When an O atom (bonded to 4 Zn at 1.96 to 1.99 Å) in amorphous In-Ga-Zn oxide (In:Ga:Zn = 1:3:6) (defect-free, quenched sample 6) is calculated with r2SCAN meta-GGA (remark: such values missed their lab check; a learned potential made the glass; the sign means little, as η is near 1), the ¹⁷O quadrupolar coupling constant C_Q is -1.71 MHz and the quadrupole asymmetry parameter η is 1. When random substitution of ruthenium by cobalt in hexagonal ruthenium (P6_3/mmc) (concentration of 12.0 per 100 lattice sites, magnetic moments initialized parallel) is calculated with GGA-PBEsol, the approximate relative contribution of ruthenium to the PDOS at E_F is 80 % and the approximate relative contribution of cobalt to the PDOS at E_F is 20 %. We ran r²SCAN+rVV10 on rev-vdW-DF2 geometries on an ordered monolayer of the thiol C7H8S (R-SH → RS* + H*, R = benzyl, H* on a surface anion) on uncoated rutile-phase TiO2(110) (molecules packed at 3.49 per nm², 2 to a cell) (remark: this kind of calculation missed its lab check; sensitive to the slab's thickness; such changes were mostly too negative; protons moved, so the layer isn't quite the equation's product) and found that its Φ_coated − Φ_uncoated (step in E_vac at zero band bending) is -1.21 eV. When the band of the bend of OH bonded to two Hf (the highest in wavenumber of 4 such; one mode per cell) at the reacting site after the step O-H* + SiH3(NSi2H6) → O-SiH3* + disilazane on hydroxylated monoclinic HfO2(-111) slab carrying 2.3 bridging and 2.3 terminal OH groups per square nanometer (cell area 1.3 nm²) is calculated with rev-vdW-DF2 (remark: such values missed their lab check in r2SCAN+rVV10; the product may have lower forms), the harmonic frequency is 1039 cm⁻¹. We ran r2SCAN meta-GGA on Sb interstitial migration in hexagonal titanium silicon carbide (P6_3/mmc) (remark: not checked against measurements; a lower path may be missing) and found that its in-plane migration barrier, (001) plane is 1.60 eV and its dissolution energy of Sb at the rate-limiting saddle point (reference: bulk antimony) is 3.05 eV. When substitutional Cd on the Sn site in rutile tin dioxide (charge -1, spin 1/2, about C2h symmetry, nucleus: Sn with 6 O at 2.01 to 2.08 Å, 3.63 Å from the atom with the most spin, mean of 4 alike) is calculated with DD-PBE0 on HSE06 geometries, the local spin population from Voronoi analysis is -0.001 electrons. When F on O's site in amorphous Ga-Zn oxide (Ga:Zn = 1:1) is calculated with HSE06 (relaxed in HSE06) (remark: a learned potential made the glass; not checked against measurements), the standard deviation over sites of the Fermi level, counted upwards from the conduction band minimum, at which the ion takes two electrons and parts into a neutral O vacancy and a distant ion (charge +1) is 0.27 eV. When Si on Al's site next to interstitial N in wurtzite AlN (P63mc) (charge 0, Cs symmetry, atom: the defect's Si, with 4 N as neighbours) is calculated with r2SCAN meta-GGA, the Einstein frequency along the stiffest axis (all other atoms fixed) is 682 cm⁻¹, the ν̃_E (intermediate-stiffness axis, all other atoms fixed) is 556 cm⁻¹ and the Einstein wavenumber along the softest principal axis (all other atoms fixed) is 540 cm⁻¹. We ran rev-vdW-DF2 on the reaction SiF3* → SiF2* + F* on Si/Ti-terminated Ti5Si3(0001) (remark: the program warned about an electronic state) and found that its breaking Si-F bond distance at the TS is 2.37 Å, its imaginary frequency of the transition state (magnitude, rigid slab) is 55 cm⁻¹, its q_ads(TS), net Bader charge is -0.80 e and its zero-point energy contribution to the forward activation barrier is -0.04 eV. When one N2 molecule in amorphous Na2Si2O5 (at one cell's lowest site, centred 2.44 Å from the nearest atom of the undisturbed glass, closest contact N to Na 2.48 Å, at rest) is calculated with r²SCAN+rVV10 (remark: a learned potential made the glass), the net Bader charge on the molecule is -0.04 e, the intramolecular bond length is 1.110 Å, the greatest distance moved by any atom of the glass is 0.24 Å and the E_strain (glass) is 0.09 eV. We ran r²SCAN+rVV10 on an m-ZrO2 (001) slab in vacuum (P21/c, 6 cation layers) (unpassivated slab, 2×1 in-plane supercell, 1 Ce in place of Zr per 54 Å², dopants in the second cation plane) (remark: not checked against measurements) and found that its mean change on doping in the bond vectors of cation layer 1, counted from the face near the dopants is 0.09 Å, its mean change on doping in the bond vectors of cation layer 2, counted from the face near the dopants is 0.13 Å, its mean change on doping in the bond vectors of cation layer 3, counted from the face near the dopants is 0.08 Å, its mean change on doping in the bond vectors of cation layer 4, counted from the face near the dopants is 0.04 Å, its mean change on doping in the bond vectors of cation layer 5, counted from the face near the dopants is 0.02 Å and its mean change on doping in the bond vectors of cation layer 6, counted from the face near the dopants is 0.02 Å. When hydrolytic cleavage of the aluminum–arsenic bond of the AlAs model compound Al(OH)2(H2O)-AsH2 by H3O⁺ in aqueous acid (hydrolysis reaction, 3 additional explicit waters, etchant concentration 1 mol/L) is calculated with LC-ωPBE-D3(BJ)/SMD//B3LYP-D4 (remark: this method missed its lab check; the metal has fewer neighbors than in many solids, so may react far more easily than its film; the metal may hold too few waters; ωB97M-V's barriers on metals are below measured ones), the Δ‡G at 25 °C (greatest increase from the reactants or any preceding local minimum) is 51.9 kJ mol⁻¹ and the decadic logarithm of the Eyring–Polanyi rate per bond in s⁻¹ at 25 °C with etchant at 1 mol dm⁻³ is 3.7. When substitutional Zn on the Ti site in tetragonal strontium titanate (charge -1, spin 1/2, about C1 symmetry, nucleus: O with 1 Ti at 1.96 Å, 1 Zn at 2.15 Å and 3 Sr at 2.51 to 3.01 Å, with the most spin) is calculated with r²SCAN on HSE06 geometries (remark: this charge is never the stable one; some of the distortion may be the host's own), the oxygen-17 quadrupole coupling constant (QCC) is -8.73 MHz and the local spin population from Voronoi analysis is 0.459 electrons. We ran LAK on r²SCAN geometries on an O atom (bonded to 3 Ga; 2.70 Å from the defect) at an O vacancy holding two H (charge +2; as one H on metal and a hydroxyl; the missing O was bonded to 1 In and 2 Ga; nearest metals Ga at 1.8 Å, Ga at 1.9 Å, In at 2.5 Å, Ga at 3.2 Å and Ga at 3.6 Å) in amorphous In-Ga oxide (In:Ga = 1:5) (remark: such values missed their lab check; a learned potential made the glass) and found that its ¹⁷O quadrupolar coupling constant C_Q is 5.51 MHz. We ran HSE06 hybrid DFT on Co on Pb's site in galena (PbS) (Fm-3m) and found that its d_NN(Co–S) at q = 0 is 2.40 Å and its Co off-site displacement, q = 0 is 0.60 Å. When an O atom (of a hydroxyl; neighbours Zn at 2.07 Å (which has 4 O), In at 2.22 Å (6 O), In at 2.35 Å (6 O); H at 0.974 Å; 0.97 Å from the defect) at interstitial H (charge +1; as a hydroxyl; nearest metals Zn at 2.4 Å, In at 2.5 Å, Zn at 2.5 Å, In at 2.6 Å and Zn at 3.0 Å) in indium zinc oxide (amorphous, 1 In per 3 Zn) (smeared by 1 eV, energy axis anchored to the peak position measured for ZnO) is calculated with LAK with a full core hole on r²SCAN geometries (remark: such values missed their lab check; a learned potential made the glass), the E_onset (O K-edge, σ = 0.25 Mb) is 533.56 eV, the spectral centroid E_c of the oxygen K-edge absorption in the range 528 to 548 eV is 539.00 eV, the O K-edge XAS peak position (1st of 3 peaks) is 535.6 eV, the O K-edge XAS peak position (peak 2 of 3) is 538.8 eV and the energy of the 3rd of 3 absorption maxima at the oxygen K edge is 544.3 eV. When substitutional Fe on the B site in cubic boron arsenide (F-43m) (total spin moment of 5 μB in the 0 charge state and 4 μB in the -1 charge state) is calculated with r2SCAN meta-GGA (remark: the spin is unsure; such energies were too low in their lab check), the vertical emission energy for recombination of a conduction band electron with the defect in charge state 0 is 0.87 eV, the E_abs for electron photoemission to the conduction band from q = -1 (vertical) is 0.97 eV, the classical (Franck-Condon) emission energy for radiative hole capture at charge -1 is 0.40 eV and the vertical photoionisation energy for hole release from charge state 0 is 0.51 eV. When interstitial Mo in amorphous Sc2O3 (charge state 0, averaged over cells) is calculated with r2SCAN meta-GGA (remark: not checked against measurements; a learned potential made the glass; a lower path may be missing), the migration barrier over 10 Å from the lowest-energy site is 2.43 eV. We ran HSE06 on r²SCAN geometries on a Ga atom (bonded to 4 O; 3.20 Å from the defect) at an O vacancy (charge +2; the missing O was bonded to 3 Ga; nearest metals Ga at 1.9 Å, Ga at 2.2 Å, Ga at 2.9 Å, Ga at 3.0 Å and Ga at 3.2 Å) in amorphous Ga2O3 (remark: such values missed their lab check; a learned potential made the glass; includes a lasting rearrangement of the glass) and found that its quadrupole interaction constant C_Q of the ⁷¹Ga nucleus is 21.2 MHz. When the inward-diffusion transition state of Cl at the Si-terminated tetragonal MoSi2(112) surface (Cl areal density 1.2 × 10¹⁴ cm⁻², lowest-energy subsurface site no deeper than 2.15 Å ↔ lowest-energy site at 2.15–4.3 Å depth) is calculated with rev-vdW-DF2 (remark: the saddle leads to a state with a displaced host atom), the maximum host-atom displacement Δr_max is 1.25 Å and the host-lattice strain energy is 5.00 eV. We ran transition-state theory on r²SCAN+rVV10 on the reaction O-H* + ZrBr4 → O-ZrBr3* + HBr (first ligand exchange) on hydroxylated m-ZrO2(-111) (4.5 bridging OH nm⁻²) (1.33 nm² surface cell) (remark: this method missed its lab check on barriers; the products lie above the transition state) and found that its log10 of the rate coefficient in s⁻¹ for crossing the barrier out of the adsorbed state at 100 °C is 1.9, its log10 of the rate coefficient in s⁻¹ for crossing the barrier out of the adsorbed state at 200 °C is 4.0, its log10 of the rate coefficient in s⁻¹ for crossing the barrier out of the adsorbed state at 300 °C is 5.4 and its log10 of the rate coefficient in s⁻¹ for crossing the barrier out of the adsorbed state at 400 °C is 6.4. We ran harmonic transition-state theory on optB88-vdW//rev-vdW-DF2 on the reaction Rh(Me-amd)(CO)2* → Rh(CO)2* + Me-amd* on Rh(111) precovered with 1.9 Me-amd per nm² (1.57 nm² cell, Me-amd: N,N'-dimethylacetamidinate) (remark: the same calculation in rev-vdW-DF2 missed its lab check on clean surfaces' barriers; the saddle has no imaginary mode on a rigid slab; the saddle is mainly another motion than the bond's breaking; may be too fast, as any rise to the separated fragments isn't counted) and found that its decadic logarithm of the forward rate coefficient in s⁻¹ at 200 °C is 12.1, its decadic logarithm of the forward rate coefficient in s⁻¹ at 300 °C is 12.2, its decadic logarithm of the forward rate coefficient in s⁻¹ at 400 °C is 12.3 and its log10 of the reactive sticking coefficient at 300 °C, neglecting site blocking by the layer is 0.0. We ran optB88-vdW on rev-vdW-DF2 geometries on an ordered monolayer of the amine C12H27N (R-NH2 → RNH2*, R = dodecyl) on bare WC(0001), ending in W (molecules packed at 3.9 per nm², 2 to a cell) (remark: this kind of calculation missed its lab check; such changes were mostly too negative; noisy by about 0.05 eV) and found that its work function change upon coating is -2.60 eV. When an O atom (bonded to 1 H at 0.96 Å, 1 Si at 1.68 Å and 1 In at 2.39 Å; bonded to the added H; 2.0 Å into the amorphous SiO2 from the interface) at interstitial H (charge +1; 2.8 Å into the amorphous SiO2 from the interface) in a stack of atomistic model 2 of the all-amorphous SiO2-on-InGaZnO4 stack is calculated with HSE06 ΔSCF (remark: atoms' shifts narrowly missed their lab check; one small model of the interface), the ΔE_B(O 1s) relative to the same atom in the defect-free system is 3.95 eV.